Computed values

Task: estimate the HSE06 result for polar orthorhombic (Pca21) ZrO2 with Mg on 9.38% of the cation sites and compensating vacancies on 4.69% of the O sites (stress-free, one quasi-random Zr29Mg3O61 cell) (remark: a more distorted form of the stress-free polar phase is lower).
Answer: tr(ε^S)/3 (static, relative) 26.5, static dielectric tensor component ε11 at fixed strain, with 1 along the long axis a 20.7, static dielectric constant along b at fixed strain 25.3 and static dielectric tensor component ε33 at fixed strain, with 3 along the polar axis c 33.4

Task: estimate the HSE06 result for H interstitial in an amorphous HfO₂ stack sandwiched between TiN(001) electrodes, with 5.2 more O atoms per nm² (9.9 Å from the electrode's outer plane at interface 1, in the amorphous HfO₂, 8.6×10¹³ per cm²) (remark: one site in one model).
Answer: charge state of the defect when the electrode sets the Fermi level 1 e, number of electrons the electrode gains from the defect, from Bader analysis 0.41, d(H–O), shortest bond of the H atom 0.970 Å and atoms-in-molecules (AIM) net charge on the hydrogen atom 0.64 e

Q: What does transition-state theory on optB88-vdW//r2SCAN+rVV10 give for tetrakis(dimethylamido)hafnium adsorbed on a full inhibitor layer of butyltrihydroxysilane (bound by Si(nBu)(OH)3 + H* → SiC4H11O2* + H2O; 2.8 per nm²) on amorphous SiO2 with 4.1 OH per nm² (1.45 nm² cell, gas at 10 Pa) (remark: not checked against measurements; one patch of a glass that a learned potential made; the slab has a lower form; with estimated vibrations)?
A: The log10(θ) at adsorption-desorption equilibrium for the intact molecule, 250 °C, reactions ignored is -3.4.

Q: What does r2SCAN give for an O atom (bonded to 4 Zn at 1.94 to 2.05 Å) in amorphous InZnO_x (In/Zn = 1/5) (defect-free, melt-quenched sample 2) (remark: such values missed their lab check; a learned potential made the glass; the sign means little, as η is near 1)?
A: The oxygen-17 quadrupolar coupling C_Q is 2.08 MHz and the asymmetry parameter of the nuclear quadrupole interaction is 0.90.

Task: estimate the rev-vdW-DF2//PBE0-D3(BJ) result for the gas-phase reaction cyclo[C(CH(CH3)2)CH2CH2C(CH3)CHCH] → cyclo[C(CH3)CH2CH2C(CHCH3)CHCH] + CH3.
Answer: ΔrH(298 K) 263.8 kJ/mol

Task: estimate the rev-vdW-DF2 result for the reaction Rh(hfac)(CO)* → Rh(hfac)* + CO* on Rh(211) (hfac: hexafluoroacetylacetonate) (remark: this method missed its lab check).
Answer: intrinsic activation energy of the surface step, from the adsorbed reactant 0.13 eV

Task: estimate the transition-state theory on optB88-vdW//r2SCAN+rVV10 result for (cyclopentadienyl)tris(dimethylamido)hafnium adsorbed on a full inhibitor layer of butyl(dimethylamino)dimethylsilane (bound by SiMe2(nBu)(NMe2) → SiC8H20N* + ½ H2; 1.3 per nm²) on bare Cu(111) slab (supercell area of 1.48 nm²) (remark: not checked against measurements; with estimated vibrations).
Answer: activation energy for molecular desorption from the Arrhenius equation at 250 °C 1.04 eV, log10 k_des (k_des in s⁻¹) for desorption of the intact molecule at 150 °C 6.8, log10 k_des (k_des in s⁻¹) for desorption of the intact molecule at 250 °C 9.1 and log10 k_des (k_des in s⁻¹) for desorption of the intact molecule at 350 °C 10.7

Q: What does r2SCAN+rVV10//rev-vdW-DF2 give for H₂O* + O* → 2 OH* on the Al/Sc-terminated Al₃Sc(111) surface (remark: the same calculation in rev-vdW-DF2 missed its lab check)?
A: The activation barrier with respect to the separately adsorbed reactants is 0.52 eV.

Q: What does r2SCAN ΔSCF on r2SCAN+rVV10 geometries give for a Cl atom (bonded to 3 Ru of the surface) of reacted WOCl4 (split into Cl3OW (on Ru) and Cl (on Ru)) on Ru(0001) (clean surface) (0.99 nm⁻² coverage) (remark: not checked against measurements; other products may be lower)?
A: The Cl 2p3/2 binding energy plus the adsorbate-free surface's work function minus the 2p3/2 binding energy of Cl bonded to W in gaseous WOCl₄ is -2.10 eV, the initial-state contribution to the Cl 2p3/2 core-level shift relative to Cl bonded to W in gas-phase WOCl₄, with the work function of the adsorbate-free surface added is 0.62 eV and the final-state contribution to the Cl 2p3/2 core-level shift relative to Cl bonded to W in gas-phase WOCl₄, with the work function of the adsorbate-free surface added is -2.72 eV.

Q: What does r2SCAN+rVV10 give for Mg- and W-codoped o-Hf₀.₅Zr₀.₅O₂ (Pca2₁), Mg at 3.12% and W at 3.12% of the cation sublattice (unstressed, disorder represented by a single Hf₁₅Zr₁₅MgWO₆₄ quasirandom cell)?
A: The Z*(Mg), mean is 2.41 e, the Z*(Hf), mean is 5.26 e, the Z*(Zr), mean is 5.33 e, the Z*(W), mean is 6.74 e and the Z*(O), mean is -2.62 e.

Q: What does r2SCAN give for In- and Ta-codoped o-Hf₀.₅Zr₀.₅O₂ (Pca2₁), In at 12.5% and Ta at 12.5% of the cation sublattice (zero external stress, one Hf₁₂Zr₁₂In₄Ta₄O₆₄ SQS supercell, one domain, index 1 for the long axis and 3 for the polar axis, pointing along P relative to fluorite) (remark: not checked against measurements)?
A: The stress-form piezoelectric constant (e33) is -1.66 C/m², the stress-form piezoelectric constant (e31) is -2.84 C/m², the stress-form piezoelectric constant (e32) is -1.79 C/m², the stress-form piezoelectric constant (e15) is -0.44 C/m² and the stress-form piezoelectric constant (e24) is 0.60 C/m².

Q: What does r2SCAN+rVV10 on r2SCAN geometries give for an extra antimony atom in organosilicate glass (SiCOH) in which every Si bears one methyl group (net charge -1, Fermi energy at midgap, cell average over ground-state sites) (remark: not checked against measurements; the glass is a bond-switching model)?
A: The dissolution energy relative to bulk Sb is 3.46 eV and the E_sol vs. isolated Sb atom is 0.67 eV.

Q: What does r2SCAN-D4/SMD//B3LYP-D4 give for Si-C bond breaking by HF in the water-solvated SiF₃-CH₃ cluster model of a low-permittivity organosilicate (1 further explicit water, etchant at 1 mol/L, associative path) (remark: this method missed its lab check; the change with temperature is unreliable)?
A: The common logarithm of the transition-state theory (TST) rate per bond per second in 1 molar etchant at 80 °C is -7.2.

Q: What does RPBE ΔSCF on r2SCAN+rVV10 geometries give for a Si atom (bonded to 2 H and 2 I) of intact adsorbed SiH2I2 on Mo(110) with half a monolayer of O adsorbed at three-fold hollows in a (2×1) pattern (0.89 nm⁻² coverage) (remark: its lab check passed, but had no case like this; at best metastable, as a reacted form is lower)?
A: The EB(Si 2p3/2) (EF = 0, calibrated to one experimental line) is 101.29 eV.

Task: estimate the transition-state theory on CCSD(T)//PBE0-D3(BJ) result for the gas-phase reaction Ge2H6 + H2O → GeH2(GeH3)(OH) + H2 (remark: not checked against measurements; the barrier from the reactants' complex may be much higher).
Answer: log10(k_obs/s⁻¹) under pseudo-first-order conditions, 100 Pa co-reactant, 200 °C -19.8, log10(k_obs/s⁻¹) under pseudo-first-order conditions, 100 Pa co-reactant, 300 °C -15.7 and log10(k_obs/s⁻¹) under pseudo-first-order conditions, 100 Pa co-reactant, 400 °C -12.8

Task: estimate the r2SCAN+rVV10 result for a free-standing (101) slab of polar orthorhombic (Pca21) HfO₂ with 8 cation layers (polar axis along c, under -1.5% biaxial strain, clean surfaces labeled by the as-cut polarization) (remark: not checked against measurements; the film left that phase as it relaxed, and what it became depends on the search).
Answer: average Bader charge on the cations of cation plane 1, counting from the surface with positive polarization charge 2.59 e, average Bader charge on the cations of cation plane 2, counting from the surface with positive polarization charge 2.64 e, average Bader charge on the cations of cation plane 3, counting from the surface with positive polarization charge 2.66 e, average Bader charge on the cations of cation plane 4, counting from the surface with positive polarization charge 2.66 e, average Bader charge on the cations of cation plane 5, counting from the surface with positive polarization charge 2.66 e and average Bader charge on the cations of cation plane 6, counting from the surface with positive polarization charge 2.66 e